Computed values

Formula; Symmetry; System; Functional; Remark; Result
HfZr₂N₂; Immm, No. 71; -; r2SCAN+rVV10; -; computed band gap 0.00 eV
HfMoS₂Te₂; P-6m2, No. 187; -; rev-vdW-DF2; -; formation energy -0.92 eV per atom
InSn; P4/mmm, No. 123; +2% axial strain along [100] at fixed cross-section; DFT-PBEsol; without LO-TO splitting; highest zone-center phonon frequency 92 cm⁻¹
LaTiTaO6; P-31c; -; evGW@r2SCAN; -; computed band gap 6.59 eV
Hf₄GaPbAs₆; I-42m, No. 121; -; PET-OMat-S (machine-learned potential); -; lowest optical phonon at the zone centre (negative if imaginary) 52.05 cm⁻¹
HfTa₂CN₂; I4mm, No. 107; -; DFT-r2SCAN; -; volume 11.2 Å³ per atom
IrBiTe; Pca2₁, No. 29; -; DFT-PBEsol; -; formation energy -0.23 eV per atom
ScNiC₂; Amm2, No. 38; -; TM; -; formation energy -0.36 eV per atom